Simulation summary

isolated neutral Nb–Ru atom pair, for the lowest-energy unrestricted determinant found
functional: scalar-relativistic MP2
remark: unlike r2SCAN's
twice the total spin projection (2S_z) at 0.45 Å: 1
twice the total spin projection (2S_z) at 0.5 Å: 1

Al (aluminum) [#225], Mn_Al + O_i defect complex, 108-atom host supercell
functional: r²SCAN
Mn–O distance in the lowest-energy configuration found: 4.35 Å

C (carbon) [#227], Cl at a substitutional site ($\mathrm{Cl_{C}}$), charge +2, spin 1/2, about C3v symmetry, nucleus: Cl with 4 C at 1.73 to 2.05 Å, part of the defect, 2.05 Å from the atom with the most spin
functional: HSE06
quadrupolar coupling constant C$_{Q}$ of chlorine-35: 58.0 MHz
nuclear quadrupole coupling asymmetry η: 0.00
Voronoi atomic spin population ρ: 0.184 electrons
local s-channel spin population (PAW-sphere projection): 0.010 electrons
p-orbital spin population in the atom's PAW sphere: 0.099 electrons
d-projected spin magnetization within the atom's PAW sphere: 0.061 electrons

OH-terminated amorphous SiO$_{2}$ (4.1 OH nm⁻²), reaction O-H* + TiBr4 → O-TiBr3* + HBr, 10 Pa gas pressure, 1.45 nm² cell
functional: transition-state theory on rev-vdW-DF2//r²SCAN+rVV10
remark: this method missed its lab check on sticking probabilities; a higher saddle may lie on the way; a lower path may exist; one patch of a glass that a learned potential made; the slab has a lower form
log10 of the reverse rate constant in s⁻¹ at 250 °C: 9.7
log10 of the reactive sticking coefficient at 250 °C: -4.0